corundum (alumina); r2SCANh; E_form: -3.34 eV per atom; vs experiment: formation enthalpy = -1675.7 kJ/mol (α)
Np1 Rh8 (I4/mmm); r²SCAN; E_form: -0.19 eV per atom
AgZn(SeO4)2 (C2/m); r²SCAN; E_form: -0.75 eV per atom
chalcopyrite lithium indium diselenide; r2SCAN+rVV10; E_form: -1.03 eV per atom
Ba4 Nb25 O40 (P2/m); r²SCAN; E_form: -2.69 eV per atom
C3 Ge1 Zr4 (P6₃/mmc); r²SCAN; E_form: -0.98 eV per atom
C1 Fe2 Mn3 Si1 (Cmcm); r²SCAN; E_form: -0.15 eV per atom
Al1 O6 Sc3 (Cmc2₁); r²SCAN; E_form: -3.65 eV per atom
Sc2RuSi2 (C2/m); r²SCAN; E_form: -0.93 eV per atom
B6 Cr1 Ta2 (P6/mmm); r²SCAN; E_form: -0.60 eV per atom
Cu1 La1 Ni4 (P-6m2); r²SCAN; E_form: -0.22 eV per atom; vs experiment: Cu1 La1 Ni4 (P6/mmm): formation enthalpy = -34.2 kcal/mol, or -0.247 eV/atom (298 K, aluminum solution calorimetry)
Mg1 S5 Zn4 (I-4); r²SCAN; E_form: -1.11 eV per atom
MgAg5Hg2 (Pbam); r2SCAN+rVV10; E_form: -0.06 eV per atom
Cd1 Mg2 Se4 Zn1 (I-42m); r2SCAN+rVV10; E_form: -1.11 eV per atom
Ca3Ni6RuB2 (R-3m); r²SCAN; E_form: -0.26 eV per atom
Rb2 S4 Te1 (P2₁/c); r2SCANh; E_form: -0.70 eV per atom